the gas-phase abstraction Rh(MeCp)(chd) + Cl → Rh(cyclo[C(CH2)CHCHCHCH])(chd) + HCl, chd: 1,3-cyclohexadiene
functional: ωB97X-D3(BJ)
ΔS_rxn at 298 K and 1 bar: 23.8 J/(mol K)
change in zero-point energy on reaction: -18.5 kJ mol⁻¹